Simulation summary

Formula  Symmetry  System  Functional  Remark  Result
hexagonal K3Bi(0001)/cubic InP(110) heterostructure  -  -  r²SCAN+rVV10 with HSE06 band edges  -  valence band offset (K3Bi relative to InP) 1.43 eV; conduction band offset (K3Bi relative to InP) 0.220 eV
TiO2(100) (P42/mnm) on orthorhombic MgB4(101)  -  -  r²SCAN+rVV10  -  W_sep 1.69 J/m²; shortest nearest-neighbour distance across the interface 1.48 Å; interface dipole 2.12 eV
cubic BeS(110) on orthorhombic RuAs2(001), coincidence cell 3  -  -  r²SCAN+rVV10  -  W_sep 0.778 J/m²; shortest nearest-neighbour distance across the interface 2.20 Å; interface dipole -0.0176 eV
In0.5Ga0.5P/In0.25Al0.625Ga0.125As0.75P0.25 on GaAs(001)  -  -  HSE06 + spin-orbit coupling  -  conduction band offset (In0.25Al0.625Ga0.125As0.75P0.25 relative to In0.5Ga0.5P) 0.0575 eV; valence band offset (In0.5Ga0.5P relative to In0.25Al0.625Ga0.125As0.75P0.25) -0.104 eV; calculated band gap of In0.5Ga0.5P 1.94 eV; calculated band gap of In0.25Al0.625Ga0.125As0.75P0.25 1.89 eV
bcc Mo(110) on hexagonal Pt2Si3(0001), coincidence cell 2  -  -  r²SCAN+rVV10  -  W_sep 3.98 J/m²; shortest nearest-neighbour distance across the interface 2.40 Å; work function of Mo minus that of Pt2Si3 0.263 eV
SnO2(101) (rutile structure) covered by CuAu(101)  -  -  r²SCAN+rVV10  -  interface spacing 1.71 Å
interface of AlAsSb (Sb content 93.75%) with InAsSb (Sb content 6.25%), strained to GaSb (001)  -  -  HSE06 + spin-orbit coupling  -  conduction band offset (InAs0.9375Sb0.0625 relative to AlAs0.0625Sb0.9375) -1.39 eV; valence band offset (AlAs0.0625Sb0.9375 relative to InAs0.9375Sb0.0625) 0.0990 eV; calculated band gap of AlAs0.0625Sb0.9375 1.50 eV; calculated band gap of InAs0.9375Sb0.0625 0.208 eV
zinc-blende BeTe(100)/tetragonal Ba2OTe(001) heterostructure  -  -  r²SCAN+rVV10 with HSE06 band edges  -  valence band offset (BeTe relative to Ba2OTe) 1.33 eV; conduction band offset (BeTe relative to Ba2OTe) 1.29 eV
hexagonal AlN(10-10) covered by orthorhombic HfSi2(010), coincidence cell 2  -  -  r²SCAN+rVV10 with HSE06 band edges  this method failed a lab check: a barrier's change between two metals on one substrate  barrier height Φ_Bn 2.43 eV; barrier height Φ_Bp 3.21 eV
Ca3Hg2  P4/mbm  (111) surface  DFT-r2SCAN  -  surface energy 0.7 J/m²
Pnma Bi2S3(100) on F-43m GaAs(110)  -  -  r²SCAN+rVV10  -  W_sep 0.433 J/m²; shortest nearest-neighbour distance across the interface 2.48 Å; interface dipole -0.614 eV
monoclinic ZrSe3(101)/cubic AlAs(110) heterostructure, coincidence cell 2  -  -  r²SCAN+rVV10 with HSE06 band edges  -  valence band offset (ZrSe3 relative to AlAs) 0.545 eV; conduction band offset (ZrSe3 relative to AlAs) -0.488 eV